First-principles data

BLYP predicts that ferroelectric LiNbO3 in R3c (+1% biaxial strain in the (0001) plane) has a calculated band gap of 3.26 eV. When unstrained LiNbO3 (R3c) is measured, the optical gap is 3.8 eV (single crystal, onset of fundamental absorption, approximate).
LAK predicts that tetragonal AlIr3V2 in P4/mmm, no. 123 has a formation energy of -0.77 eV per atom.
Stillinger-Weber (force field) gives rhombohedral ZnCd4S2Te3 in R3m, no. 160 (remark: without LO-TO splitting) a highest zone-center phonon frequency of 353 cm⁻¹.
r2SCAN predicts that triclinic Pt10SiGe in P-1, no. 2 has a formation energy of -0.21 eV per atom.
PBEsol gives rhombohedral AlBiO3 in R3c, no. 161 (+2.25% shear, axes [1-100] and [11-20]) an energy relative to the unstrained cell of 1.615 meV/atom and a shear stress of 2.089 GPa.
HSE06 predicts that monoclinic Ta2NbHfC4 in P2/m, no. 10 has a calculated band gap of 0.00 eV.
HSE06 predicts that InFeB2O6 in R-3 (remark: not the ground state) has a lattice constant a of 4.728 Å, a lattice constant c of 15.05 Å, a density of 4.931 g/cm³, a mean distance to the nearest neighbour of 1.519 Å, a shortest distance from B to its first shell of neighbours of 1.373 Å and a longest distance from B to its first shell of neighbours of 1.373 Å.
r2SCAN+rVV10 gives rhombohedral ZnSnSe2 in R3m, no. 160 (at 1 gigapascals) a lattice constant a of 3.941 Å, a lattice constant c of 23.40 Å, a density of 5.414 g/cm³ and a mean distance to the nearest neighbour of 2.537 Å.